Task: estimate the r²SCAN+rVV10 with HSE06 band edges result for ML Bi2Te3 on a Sc (10-10) electrode (remark: the sheet didn't stay whole; this method failed a lab check: a barrier's change between two contacts, against spectra).
Answer: electron barrier -0.624 eV and hole barrier 1.062 eV

Q: What does r²SCAN with spin–orbit coupling give for Sn2P2Se6 (P21/c, #14) (remark: The undoped crystal's own electrons and holes change the coefficient by 10 μV/K or more up to 10¹⁸ per cm³ at 900 K, and the second set's often at heavier doping and lower temperature too. Those values hang on the gap, and on giving electrons and holes the same relaxation time. r2SCAN usually makes a gap too narrow. HSE06 gives these bands a gap of 1.67 eV)?
A: The undoped Seebeck coefficient (best conducting, 600 K) is -710 μV/K, the undoped Seebeck coefficient (second, 600 K) is 335 μV/K, the undoped Seebeck coefficient (second, 900 K) is 50 μV/K and the undoped Seebeck coefficient (third, 600 K) is -415 μV/K.

Q: What does DFT (r2SCAN) give for La2CoAu intermetallic (Amm2, #38)?
A: The field gradient Vzz (Au) is -15.6 ×10²¹ V/m² and the field gradient's asymmetry (Au) is 0.97.

Task: estimate the DFT (r2SCAN) result for BaLa2CoS5 (I4/mcm).
Answer: net moment 0.0 μB per atom

Q: What does DFT (r2SCAN) give for the Mössbauer hyperfine parameters of 197Au in CsAu2F7 (cesium gold fluoride) (C2/c, #15)?
A: The quadrupole splitting (Au) is -2.83 mm/s, the field gradient Vzz (Au) is -24.8 ×10²¹ V/m² and the field gradient's asymmetry (Au) is 0.70.

Q: What does DFT (r2SCAN) give for PdSn on top of H-terminated diamond (001)?
A: The interface energy is 1.18 J/m².

Q: What does hybrid DFT (HSE06) give for a Mo atom occupying an As lattice site in tilasite (CaMg(AsO4)F)?
A: The transition level below conduction band (0/-1) is 0.86 eV.

Q: What does r²SCAN+U give for Bi2MgMnO6 (bismuth magnesium manganese oxide) (R3, #146)?
A: The rms displacement at 298 K (O, c) is 0.081 Å and the rms displacement at 298 K (O, perpendicular to c) is 0.084 Å.